Mg1 S4 Te2 Zn5 in P3m1; PET-MAD-S 1.6 (machine-learned potential); single-crystal elastic constant C44 17.98 GPa; isotropic Poisson ratio (VRH) 0.313; polycrystalline longitudinal sound velocity 4.600 km s⁻¹; aggregate shear-wave velocity VS 2.400 km s⁻¹; ΘD (elastic) 281.1 K
Al2 La1 Pt2 in I4/mmm; MACE-MPA-0 (machine-learned potential); single-crystal elastic constant C44 35.99 GPa; isotropic Poisson ratio (VRH) 0.386; polycrystalline longitudinal sound velocity 3.719 km s⁻¹; aggregate shear-wave velocity VS 1.601 km s⁻¹; ΘD (elastic) 198.9 K